Computed values

Q: What does r2SCAN+rVV10 give for Al-doped antipolar orthorhombic Pbca ZrO$_2$ with 12.5% Al on the cation sites and 3.12% charge-compensating O vacancies on the O sites (Zr$_{28}$Al$_4$O$_{62}$ SQS supercell, one configuration, matched to the polar phase's (111) plane at +2% biaxial strain, own lowest-energy orientation) (remark: the antipolar phase is strongly distorted)?
A: The crystal volume per cation-sublattice site is 33.52 Å^3 and the mean in-plane stress (tensile positive) is 3.1 GPa.

Q: What does r2SCAN+rVV10 give for polar orthorhombic (Pca21) Hf0.75Zr0.25O2 with Al on 6.25% of the cation sites and compensating vacancies on 1.56% of the O sites (stress-free, one quasi-random Hf23Zr7Al2O63 cell, uniform polarization reversal through the tetragonal structure) (remark: the tetragonal structure is distorted)?
A: The average volume per cation in the transition-state structure is 33.28 Å^3 and the computed bandgap energy (at the transition state) is 4.2 eV.